Computed values

PBE+D3(BJ) gives Hf2S3Se (P3m1) (remark: doubtful) a lattice constant c of 11.85 Å.